Calculated properties

According to DFT-r2SCAN, orthorhombic La3Bi2Te [Immm] has a photon-energy span of the optically clear window above the lowest-lying plasmon mode of 0.37 eV, a spectral width of the hyperbolic region of 0.00 eV, a CIELAB chroma C*ab of 1, a CIELAB L* of 66, an a* value of 0.00 and a b* of -1.

According to r2SCAN, with independent particles, triclinic Hg8Pb3 [P-1] has a thin-film extinction coefficient (k) at λ = 248 nm of 2.09 and a real part of the film's complex refractive index at 248 nm of 0.61.

At the DD-r2SCANH with spin-orbit coupling level, orthorhombic BaSi6N8 [Imm2] shows a computed electronic band gap of 5.4 eV.

At the the Bethe-Salpeter equation for an X-ray absorption spectrum (on r2SCAN's bands) level, KNbO3 [Amm2] (remark: at one of O's 2 sites) shows an O K-edge XANES first-peak cross section (BSE) of 1.58 Mb.

At the DFT-HSE06 level, rhombohedral CdGaAsS [R3m] shows a computed electronic band gap of 1.4 eV.

According to DFT-r2SCAN, Zr3Bi [I-4] has a cell volume per atom of 24 Å3/atom.

At the r2SCAN+U+rVV10 level, MgV2O5 [Cmcm] shows a density of 3.42 g/cc and a formation energy with respect to competing phases of 41 meV per atom.

At the DFT-PBEsol level, monoclinic Ag2SiS3 [P21/c] shows a formation energy per atom of -0.4 eV atom⁻¹.

According to DFT-r2SCAN, a (110)-oriented orthorhombic BaAu3Cd2 surface [Cmcm] has a surface formation energy of 0.7 J m⁻².

According to DFT-r2SCAN, hexagonal LaCo6Si4 [P-6m2] has a magnetic moment of 0.0 μB/atom.

At the G0W0@r2SCAN level, monoclinic Ba5Si8O21 [C2/c] (start: r²SCAN, carriers: holes) (remark: or more) shows a hole mass mh at the G_0W_0 level (max. over directions) of 50 m₀.

According to DFT-r2SCAN, the (130) surface of Y2CuSn6 [Cmmm] has a work function φ of 4.4 eV.

According to DFT-r2SCAN, rhombohedral ordered ZnTe0.25S0.75 [R3m] has a cell volume per atom of 22 Å3/atom.

According to r2SCAN, from the optical spectrum, orthorhombic CuRuO4 [Pnc2] has a Drude plasma energy ħω_p of 1.88 eV.

At the DFT-r2SCAN level, Ba10(PO4)6S [P-3] shows a magnetic moment of 0.0 μB/atom.

According to HSE06 with spin-orbit coupling where it matters, over all directions, trigonal GaGeO3 [P-31m] has a conduction-band effective mass of 0.30 m₀.